First-principles data

1. gas-phase dissociative electron attachment e⁻ + SiCl2(NCMe) → SiCl(NCMe)⁻ + Cl, NCMe: acetonitrile: ωB97M-V//ωB97X-D3(BJ) (remark: not checked against measurements) thermodynamic threshold energy at 0 K 2.69 eV
2. gas-phase dissociative electron attachment e⁻ + SiF2(OiPr) → SiF(OiPr)⁻ + F: PBE0-D3(BJ)//ωB97X-D3(BJ) (remark: not checked against measurements) thermodynamic threshold energy at 0 K 4.37 eV
3. gas-phase DEA reaction InH2(NH3) + e⁻ → InH(NH3) + H⁻: CCSD(T)//ωB97X-D3(BJ) (remark: not checked against measurements) thermodynamic threshold energy at 0 K 0.89 eV
4. dissociative electron attachment to gas-phase TaS producing Ta⁻ and S: PBE0-D3(BJ)//ωB97X-D3(BJ) (remark: not checked against measurements; includes a large, rough spin-orbit shift; a ground state's spin is unsure; an atom's spin-orbit lowering may be too small) thermodynamic threshold energy at 0 K 5.29 eV
5. the gas-phase dissociative ionization e⁻ + (SiMe2OMe)2O → (CH3)2SiOSi(CH3)2OCH3⁺ (rearranged) + OCH3 + 2 e⁻, parent molecule: 1,3-dimethoxytetramethyldisiloxane: PBE0-D3(BJ)//ωB97X-D3(BJ) (remark: not checked against measurements) thermodynamic threshold energy at 0 K 9.72 eV
6. dissociative attachment process e + GaH3(C2H4) → H + GaH2(C2H4)⁻ in the gas phase: ωB97M-V//ωB97X-D3(BJ) (remark: not checked against measurements) thermodynamic threshold energy at 0 K 1.74 eV
7. Br⁻ + SnI⁺ ion-pair channel of gas-phase SnBrI under electron impact: ωB97M-V//ωB97X-D3(BJ) (remark: not checked against measurements) thermodynamic threshold energy at 0 K 6.98 eV
8. gas-phase dissociative ionization e⁻ + Hf(CH2tBu)Cl3 → HfCl3⁺ + CH2tBu + 2 e⁻: PBE0-D3(BJ)//ωB97X-D3(BJ) (remark: not checked against measurements) thermodynamic threshold energy at 0 K 10.94 eV
9. the gas-phase dissociative electron attachment e⁻ + Sn(vinyl) → Sn + C2H3⁻: CCSD(T)//ωB97X-D3(BJ) (remark: not checked against measurements; an atom's spin-orbit lowering may be too small) thermodynamic threshold energy at 0 K 1.96 eV
10. gas-phase DEA reaction AsOBr2 + e⁻ → AsBr2 + O⁻: B2GP-PLYP-D3(BJ)//ωB97X-D3(BJ) (remark: not checked against measurements) thermodynamic threshold energy at 0 K 1.85 eV
11. gas-phase dissociative electron attachment e⁻ + HfCl2(NEtMe) → HfCl2⁻ + NEtMe: ωB97M-V//ωB97X-D3(BJ) (remark: not checked against measurements) thermodynamic threshold energy at 0 K 2.66 eV
12. gas-phase dissociative electron attachment e⁻ + GeMe2Et → GeMeEt + CH3⁻: PBE0-D3(BJ)//ωB97X-D3(BJ) (remark: not checked against measurements) thermodynamic threshold energy at 0 K 2.20 eV
13. the gas-phase dissociative ionization e⁻ + GaPhCl2 → GaCl2 + Ph⁺ + 2 e⁻: r²SCAN-D4//ωB97X-D3(BJ) (remark: not checked against measurements) thermodynamic threshold energy at 0 K 11.64 eV
14. the gas-phase dissociative ionization e⁻ + TeCl(NCO) → TeCl + NCO⁺ + 2 e⁻: PBE0-D3(BJ)//ωB97X-D3(BJ) (remark: not checked against measurements) thermodynamic threshold energy at 0 K 14.21 eV
15. F⁻ + CH3CFCF3⁺ ion-pair channel of gas-phase CF3CF2CH3 under electron impact, parent molecule: 1,1,1,2,2-pentafluoropropane: r²SCAN-D4//ωB97X-D3(BJ) (remark: not checked against measurements) thermodynamic threshold energy at 0 K 10.18 eV
16. gas-phase ion-pair formation e⁻ + CrO2HEt → CrO2H⁻ + C2H5⁺ + e⁻: r²SCAN-D4//ωB97X-D3(BJ) (remark: not checked against measurements; the double hybrid and the other functionals disagree) thermodynamic threshold energy at 0 K 7.97 eV
17. gas-phase EI fragmentation pathway GeHI2 + e⁻ → GeHI + I⁺ + 2e⁻: B2GP-PLYP-D3(BJ)//ωB97X-D3(BJ) (remark: not checked against measurements) thermodynamic threshold energy at 0 K 11.75 eV
18. NH2⁺ + InH(NH2) + 2e⁻ fragmentation channel of gas-phase InH(NH2)2 under electron impact: CCSD(T)//ωB97X-D3(BJ) (remark: not checked against measurements) thermodynamic threshold energy at 0 K 14.33 eV
19. gas-phase EI fragmentation pathway FeI2(CO)2 + e⁻ → FeI(CO)2 + I⁺ + 2e⁻: B2GP-PLYP-D3(BJ)//ωB97X-D3(BJ) (remark: not checked against measurements; includes a large, rough spin-orbit shift; a ground state's spin is unsure) thermodynamic threshold energy at 0 K 12.24 eV
20. gas-phase EI fragmentation pathway WOCl + e⁻ → WO + Cl⁺ + 2e⁻: CCSD(T)//ωB97X-D3(BJ) (remark: not checked against measurements; some of this molecule's thresholds have a large triples correction; a ground state's spin is unsure) thermodynamic threshold energy at 0 K 17.26 eV
21. gas-phase EI fragmentation pathway MoCl3I + e⁻ → MoCl2I + Cl⁺ + 2e⁻: r²SCAN-D4//ωB97X-D3(BJ) (remark: not checked against measurements) thermodynamic threshold energy at 0 K 16.73 eV
22. NH2⁺ + Rh(NH2)2 + 2e⁻ fragmentation channel of gas-phase Rh(NH2)3 under electron impact: PBE0-D3(BJ)//ωB97X-D3(BJ) (remark: not checked against measurements) thermodynamic threshold energy at 0 K 13.95 eV
23. gas-phase dissociative electron attachment e⁻ + NEt3 → CH3CH2N(CH2CH2)CH2CH3 + H⁻, parent molecule: triethylamine: B2GP-PLYP-D3(BJ)//ωB97X-D3(BJ) (remark: not checked against measurements) thermodynamic threshold energy at 0 K 3.68 eV
24. SH⁺ + Sn(SH)2 + 2e⁻ fragmentation channel of gas-phase Sn(SH)3 under electron impact: B2GP-PLYP-D3(BJ)//ωB97X-D3(BJ) (remark: not checked against measurements) thermodynamic threshold energy at 0 K 11.48 eV
25. gas-phase ion-pair formation e⁻ + SnH(NMe2) → SnH⁺ + NMe2⁻ + e⁻: B2GP-PLYP-D3(BJ)//ωB97X-D3(BJ) (remark: not checked against measurements) thermodynamic threshold energy at 0 K 9.59 eV
26. gas-phase dissociative electron attachment e⁻ + SeMe(vinyl) → Se(vinyl)⁻ + CH3: B2GP-PLYP-D3(BJ)//ωB97X-D3(BJ) (remark: not checked against measurements) thermodynamic threshold energy at 0 K 0.51 eV
27. the gas-phase dissociative ionization e⁻ + Si(NMe2)4 → Si(NMe2)3⁺ + NMe2 + 2 e⁻: B2GP-PLYP-D3(BJ)//ωB97X-D3(BJ) (remark: not checked against measurements) thermodynamic threshold energy at 0 K 9.00 eV
28. gas-phase ion-pair formation e⁻ + Se(OEt)2 → Se(OEt)⁻ + OEt⁺ (rearranged) + e⁻: CCSD(T)//ωB97X-D3(BJ) (remark: not checked against measurements) thermodynamic threshold energy at 0 K 6.96 eV
29. the gas-phase dissociative ionization e⁻ + ZnMe(SH) → Zn(SH) + CH3⁺ + 2 e⁻: r²SCAN-D4//ωB97X-D3(BJ) (remark: not checked against measurements) thermodynamic threshold energy at 0 K 13.08 eV
30. gas-phase dissociative electron attachment e⁻ + SiHMe(OEt)2 → SiHMe(OEt) + OEt⁻: ωB97M-V//ωB97X-D3(BJ) (remark: not checked against measurements) thermodynamic threshold energy at 0 K 3.56 eV
31. the gas-phase ion-pair formation e⁻ + SO2(OH) → SO(OH)⁺ + O⁻ + e⁻: ωB97M-V//ωB97X-D3(BJ) (remark: not checked against measurements) thermodynamic threshold energy at 0 K 10.99 eV
32. gas-phase dissociative electron attachment e⁻ + Ta(NEt)F3 → TaF3⁻ + NEt: B2GP-PLYP-D3(BJ)//ωB97X-D3(BJ) (remark: not checked against measurements) thermodynamic threshold energy at 0 K 5.30 eV